DFT results

With DFT (r2SCAN), we obtain for the (101) surface of RhNi2Zn3 (P4/mmm) (11.0 Å film) a surface energy σ of 2.14 J m⁻². With PET-MAD-S 1.6 (machine-learned potential), we obtain for a lutetium-on-ruthenium substitution (Lu_Ru) in orthorhombic RuB2 (1 in 8) an energy of substitution of 1.92 eV. Calculations on a neutral potassium interstitial (K_i) in KAs4O6Br (#191) (36-atom cell, from the pure elements) with hybrid DFT (HSE06) (remark: doubtful: it includes the strain energy of another functional's geometry) yield a defect formation energy of 1.67 eV. With EAM (force field), we obtain for the (110) surface of Ti2WCu (P4/mmm) (6.7 Å film) a surface energy σ of 1.75 J m⁻². With PET-OMAD-S+D3(BJ) (machine-learned potential), we obtain for the (11-20) surface of BeCd4SSe4 (R3m) (8.2 Å film) a surface energy σ of 0.50 J m⁻². With r2SCAN+rVV10, we obtain for a hafnium-on-vanadium substitution (Hf_V) in ScVO4 (#63) (1 in 6) a total magnetic moment per cell of 1 μ_B and a largest atomic spin magnetic moment of 0.327 μ_B. With SOGGA, we obtain for a neutral germanium vacancy (V_Ge) in W2Mo2GeSi7 (#99) (48-atom cell) a D(E) averaged from about 0.4 eV below to about 0.4 eV above EF of 0.255 states/eV per atom. With DFT (r2SCAN), we obtain for a hafnium-on-bismuth substitution (Hf_Bi) in BiAlF6 (#148) (1 in 4) a total magnetic moment per cell of 1 μ_B and a largest atomic spin magnetic moment of 0.074 μ_B. With hybrid DFT (HSE06), we obtain for a neutral gallium vacancy (V_Ga) (site 2 of 2) in Ga3AlN4 (#121) (32-atom cell, from the pure elements) (remark: doubtful: it includes the strain energy of another functional's geometry) a defect formation energy of 8.11 eV. Calculations on the (100) facet of InGa5N6 (#5) (14.6 Å film) with PET-OMat-S+D3(BJ) (machine-learned potential) yield a surface energy σ of 2.01 J m⁻². With HISS, we obtain for the (110) facet of AgZn2Ga (#123) (7.2 Å film) (remark: doubtful: it includes the strain energy of another functional's geometry) a surface energy σ of 0.45 J m⁻². With TM, we obtain for the (100) facet of Fe2TlSe2 (#139) (3.6 Å film) a D(E) averaged from about 0.2 eV below to about 0.2 eV above EF of 0.456 states/eV per atom, a degree of spin polarisation around EF of -10.34 % and a largest atomic spin magnetic moment of 2.595 μ_B.